elementary step H2* → 2H* on Mo(110) with a Br precoverage of 6.2 × 10¹⁴ atoms/cm², 1.12 nm² surface supercell | RPBE//rev-vdW-DF2 | activation energy (E_a) relative to the adsorbed reactant state 0.08 eV | reverse reaction barrier with respect to separately adsorbed products 0.97 eV | apparent activation energy relative to the gas-phase reactant 0.01 eV | E_TS(covered) − E_TS(clean), both relative to the gas phase 0.15 eV
elementary step SiHCl3* → SiHCl2* + Cl* on NiSi(111) (Ni/Si termination, Si precoverage 2.6 nm⁻²), 1.16 nm² surface supercell | r²SCAN+rVV10//rev-vdW-DF2 (remark: the same calculation in rev-vdW-DF2 missed its lab check on clean surfaces' barriers) | activation energy (E_a) relative to the adsorbed reactant state 1.28 eV | reverse reaction barrier with respect to separately adsorbed products 2.12 eV | apparent activation energy relative to the gas-phase reactant 0.86 eV
breakup of surface-bound TiNCl into surface-bound TiCl and N fragments on (100)-oriented, N/Ti-terminated TiN | rev-vdW-DF2 (remark: this method missed its lab check) | activation energy (E_a) relative to the adsorbed reactant state 3.24 eV
Si2H6* dissociation into SiH3SiH2* and H* on the Si-terminated (112) surface of tetragonal MoSi2 with 12.1 preadsorbed O atoms per nm², 1.24 nm² surface supercell | rev-vdW-DF2 (remark: this method missed its lab check on clean surfaces' barriers; the surface itself rearranges; the layer has a lower arrangement that the search missed; may include a further rebuilding of the surface) | activation energy (E_a) relative to the adsorbed reactant state 1.16 eV | reverse reaction barrier with respect to separately adsorbed products 1.37 eV
SiH3SiH(ads) → SiH3(ads) + SiH(ads) on C49-TiSi2(021) (Si termination, a < c < b) | rev-vdW-DF2 (remark: this method missed its lab check) | activation energy (E_a) relative to the adsorbed reactant state 0.48 eV
N,N'-dimethylacetamidinate (Me-amd) dissociation Al(Me-amd)(CH3)* → Al(CH3)* + Me-amd* on Al/Ni-terminated NiAl(110), Me-amd: N,N'-dimethylacetamidinate | rev-vdW-DF2 (remark: this method missed its lab check; DFT didn't follow the whole path) | activation energy (E_a) relative to the adsorbed reactant state 0.55 eV
acac-release step BHOC(CH3)(CHC(CH3)(O))* ⟶ acac* + BH* at the Ru(0001) surface, acac: acetylacetonate | optB88-vdW//rev-vdW-DF2 (remark: the same calculation in rev-vdW-DF2 missed its lab check) | activation energy (E_a) relative to the adsorbed reactant state 1.27 eV
the reaction Cu(CH3C(CH2)CH3)* → Cu* + CH3C(CH2)CH3* on Al-terminated θ-CuAl2(001) | RPBE//rev-vdW-DF2 (remark: the saddle has no imaginary mode on a rigid slab; the saddle is mainly another motion than the bond's breaking) | activation energy (E_a) relative to the adsorbed reactant state 0.96 eV